First-principles data

Q: What does r²SCAN give for the Co-Rh compound CoRh₈ (#139)?
A: The atomic volume is 13.5 Å³ per atom.

Q: What does r2SCAN shifted to the HSE06 gap give for the barium osmium oxide Ba₂OsO₆ (#225)?
A: The optical absorption coefficient for vertical transitions at a wavelength of 589 nm is 0.00 per μm and the ideal PCE at 0.5 μm absorber thickness (direct transitions only) is 10.5 %.

Q: What does r²SCAN give for the barium bismuth zinc oxide Ba₂BiZnO₅ (#36)?
A: The E_f is -2.01 eV/atom.

Task: estimate the r²SCAN result for Gd₅As₂O₁₀Br (#12).
Answer: mean atoms-in-molecules (AIM) charge on Gd 2.17 e, mean atoms-in-molecules (AIM) charge on As 1.72 e, mean atoms-in-molecules (AIM) charge on O -1.35 e and mean atoms-in-molecules (AIM) charge on Br -0.75 e

Task: estimate the r2SCAN+rVV10 result for C9H18Cl2N6OS (P-1).
Answer: theoretical E_gap 2.60 eV

Q: What does r²SCAN give for Cs2Ca(TeO3)2 (R-3m)?
A: The electron density-of-states effective mass is 6.9 m_0, the effective density of states for electrons at room temperature is 4.5e+20 cm^-3, the energy offset of the second conduction band from the first is 0.26 eV, the valence-band hole effective mass is 4.6 m_0, the m_h* (DOS) is 10 m_0 and the 300 K effective density of valence-band states N_V is 8.4e+20 cm^-3.

Q: What does r²SCAN give for Ti₂Mn₂Co₂GeSi (#115)?
A: The occupation n_3d per Ti atom is 3.0, the occupied Ti 3d band centre relative to the VBM is -2.52 eV, the occupation n_3d per Mn atom is 6.2, the occupied Mn 3d band centre relative to the VBM is -1.41 eV, the occupation n_3d per Co atom is 8.0 and the occupied Co 3d band centre relative to the VBM is -2.32 eV.

Task: estimate the r²SCAN result for HfTi5C3 (C2/m).
Answer: atomic volume 13.7 Å³ per atom

Task: estimate the r2SCAN+rVV10 result for the cesium potassium lithium bromide CsKLiBr₃ (#63).
Answer: mean atoms-in-molecules (AIM) charge on Cs 0.85 e, mean atoms-in-molecules (AIM) charge on K 0.83 e, mean atoms-in-molecules (AIM) charge on Li 0.90 e and mean atoms-in-molecules (AIM) charge on Br -0.86 e

Q: What does r²SCAN give for PuMo₂Si₂C (#123)?
A: The mean atoms-in-molecules (AIM) charge on Pu is 1.44 e, the mean atoms-in-molecules (AIM) charge on Mo is 0.60 e, the mean atoms-in-molecules (AIM) charge on Si is -0.59 e and the mean atoms-in-molecules (AIM) charge on C is -1.46 e.

Task: estimate the r²SCAN result for Na₂MnSe₂S (#12).
Answer: valence-band hole effective mass at an angle of 3° to a 0.47 m_0, hole effective mass along [010] 1.8 m_0 and hole mass 3° off the ab-plane normal 2.0 m_0

Q: What does r2SCAN+U give for the lithium thallium cobalt fluoride LiTlCo₂F₈ (#65)?
A: The Co–F nearest-neighbor distance is 2.01 Å, the Li–F nearest-neighbor distance is 2.06 Å and the Tl–F nearest-neighbor distance is 2.16 Å.

Task: estimate the r²SCAN result for TaRu3 (Pm-3m).
Answer: theoretical SOC-corrected band gap 0.00 eV

Q: What does r²SCAN give for the La-Pt-Ga-Al compound LaPt₂GaAl (#119)?
A: The DOS at the Fermi level is 0.61 per eV per atom.

Task: estimate the r²SCAN result for Sr₂YCu₂NbO₈ (#123).
Answer: pressure derivative of the band gap 7.4 meV/GPa, theoretical derivative of the band gap with respect to ln V -1.04 eV, theoretical volume deformation potential of the minimum direct band gap 0.35 eV, logarithmic volume derivative of the magnetic moment 0.35 and hydrostatic bulk modulus 141 GPa

Q: What does r²SCAN give for the Mössbauer hyperfine parameters of 193Ir in Sr-Ir-Pd-Ga compound SrIr₂PdGa₄ (#166)?
A: The δ_IS (Ir, rel. to Ir metal) is 0.02 mm/s.